We ran PBEsol+SOC on the (010) surface of Fe2P2O7 (C2/m) (4.0 Å film) and found that its magnetic moment per atom is 0.73 μB/atom.

We ran MACE-MPA-0 (machine-learned potential) on an As atom occupying a N lattice site in CuPN₂ (No. 122) (1 out of 20) and found that its substitution energy E_sub is 3.06 eV.

We ran HSE06 on Au₃GeSb (No. 2) and found that its computed band gap Eg is 0.00 eV.

We ran vdW-DF3-opt2 on a Ti atom occupying a Sn lattice site in A15 SnV₃ (25% Ti doping) and found that its DOS near EF (about ±0.4 eV) is 1.230 states/eV per atom.

When the (100) surface of RbMgBi (P4/nmm) (12.4 Å film) is calculated with WC, the electron affinity (EA) is 3.02 eV.

When a neutral O vacancy (next to 1 Fe and 1 Hf) in Ba3HfFe2O9 (P-3m1) (30-atom cell) is calculated with r2SCAN, the total magnetic moment per cell is 17.93 μB and the largest atomic spin magnetic moment is 3.969 μB.

We ran HSE06 on RbHS(100) (No. 63) (film thickness 9.8 Å) and found that its surface energy is 0.14 J/m^2.

When Al₂Co₃Ti (No. 65) is calculated with PET-OMat-S (machine-learned potential), the Hill-averaged shear modulus GH is 73.44 GPa, the isotropic Young's modulus in the Voigt–Reuss–Hill (VRH) scheme is 193.1 GPa, the polycrystalline Poisson's ratio ν (Hill average) is 0.315, the longitudinal wave velocity of the polycrystalline aggregate is 6.535 km s⁻¹, the polycrystalline transverse sound velocity is 3.397 km s⁻¹ and the elastic Debye temperature θD is 492.8 K.

When AlFeGe(001) (No. 129) (film thickness 10.9 Å) is calculated with rev-vdW-DF2, the computed band gap Eg is 0.00 eV.

We ran HSE03 on Ir substituting for Co (site 3 of 3) in Mn3Co5Ni2 (P4/mmm) (20% Ir) (remark: not the ground state; doubtful) and found that its total magnetic moment per cell is 19.92 μB and its largest atomic spin magnetic moment is 3.841 μB.

When WNbSi₂C₄(112̄0) (No. 156) (film thickness 6.3 Å) is calculated with HSE06 (remark: doubtful: it includes the strain energy of another functional's geometry), the surface energy is 1.92 J/m^2.

When InMg₃ (No. 194) is calculated with LDA, the DOS near EF (about ±0.4 eV) is 0.406 states/eV per atom.

When Zn₆Pt₃Sr₂ (No. 189) is calculated with PET-OMat-S (machine-learned potential), the lowest zone-center optical phonon frequency (negative if imaginary) is 54.13 cm⁻¹.

We ran HSE12s on the (110) surface of CoCrO4 (Cmcm) (8.9 Å film) (remark: doubtful: this k-mesh is coarse for a metal) and found that its electron affinity (EA) is 4.01 eV.

We ran HSE06 on AlZn₄Au₃Ca₂ (No. 115) and found that its DOS near EF (about ±0.4 eV) is 0.342 states/eV per atom.

When Zn₂Ni₂Ge(101̄0) (No. 164) (film thickness 10.2 Å) is calculated with r2SCAN, the DOS near EF (about ±0.2 eV) is 0.409 states/eV per atom.

We ran PBEsol on a Cu atom occupying a Pd lattice site in FeSi-type AlPd (1 out of 16) and found that its DOS near EF (about ±0.4 eV) is 0.219 states/eV per atom.

When a neutral Hg-on-Zn antisite in ZnHg₂CdTe₄ (No. 160) (simulation box of 32 atoms) is calculated with r2SCAN, the average displacement of first-nearest-neighbor atoms away from the defect site is 0.134 Å and the maximum atomic displacement in the host lattice is 0.154 Å.

When the (10-10) surface of Fe2Co2PtNi (P-3m1) (3.5 Å film) is calculated with r2SCAN, the DOS near EF (about ±0.2 eV) is 0.613 states/eV per atom, the spin polarisation in the vicinity of the Fermi level is -39.43 % and the largest atomic spin magnetic moment is 3.204 μB.

We ran PBEsol+DMFT on Co₂MnMo (No. 123) and found that its maximum long-time d-shell magnetic moment in the paramagnetic phase is 0.988 μB and its largest instantaneous d-shell moment m_inst is 2.194 μB.

When Pt₃Zr₂Se₁₀ (No. 12) is calculated with r²SCAN+D3(BJ), the unit cell dimension a is 13.81 Å, the unit-cell parameter b is 3.738 Å, the c lattice constant is 13.56 Å, the ρ is 7.408 g cm⁻³, the mean nearest-neighbor separation is 2.559 Å and the cell angle beta (conventional cell) is 94.01 °.

When an In atom occupying a Mg lattice site (14-fold site) in AgMg₃Ba₄ (No. 123) (1 out of 12) is calculated with r2SCAN (remark: doubtful), the substitution energy E_sub is -1.01 eV.

We ran PBEsol on a neutral interstitial O atom in Sn₂CaSb (No. 123) (32-atom simulation cell, with respect to the elemental phases) and found that its formation enthalpy is -2.08 eV.

When the (100) surface of AuAg2Sn (I-4m2) (4.3 Å film) is calculated with MS-PBEl (remark: doubtful), the DOS near EF (about ±0.2 eV) is 0.326 states/eV per atom.